Within r2SCAN ΔSCF on r2SCAN+rVV10 geometries, a surface Ta atom (bonded to 10 Ta, and to Cl of the adsorbate; 0.1 Å above the adsorbate-free surface's top heavy atom; one of 3 alike) beside the adsorbed product of the step SiH2Cl2 → SiH2Cl* + Cl* on adsorbate-free Ta (110) facet (surface concentration Γ = 0.81 nm⁻²) (remark: its lab check passed, but had no case like this; the product may have lower forms) is found to have a binding energy of the Ta 4f7/2 photoemission line (zero at the Fermi level, calibrated using one measured line) of 22.13 eV, a Ta 4f7/2 chemical shift referenced to the substrate's own Ta 4f7/2 line of 0.56 eV, a Ta 4f7/2 initial-state shift vs. the substrate line of 0.67 eV and a final-state component of the Ta 4f7/2 CLS (referenced to the substrate line) of -0.11 eV.
Within RPBE ΔSCF on r2SCAN+rVV10 geometries, a surface Ta atom (bonded to 3 N, and to Cl and Mo of the adsorbate; level with the adsorbate-free surface's top heavy atom) beside reacted MoCl5 (split into Cl2Mo (on Ta) and 3 × Cl (on Ta)) on bare θ-TaN(0001), ending in Ta (coverage 1.12 per nm²) (remark: its lab check passed, but had no case like this; the surface is metastable, as it has a lower form; its calibration, in a metal, may not carry over; other products may be lower) is found to have a binding energy of the Ta 4f7/2 photoemission line (zero at the Fermi level, calibrated using one measured line) of 22.53 eV.
Within r2SCAN ΔSCF on r2SCAN+rVV10 geometries, a Ta atom (bonded to 5 N, and to F of the surface) of intact adsorbed Ta(NMe2)5 on F–Si(100)(2×1) with one Si–F bond per dimer atom (surface concentration Γ = 0.85 nm⁻²) (remark: its lab check passed, but had no case like this; its calibration, in a metal, may not carry over; at best metastable, as a reacted form is lower; less sure for a transition metal in a compound) is found to have an E$_B$(Ta 4f7/2) (adsorbate-free surface E$_{vac}$ = 0, calibrated to one experimental line) of 30.83 eV.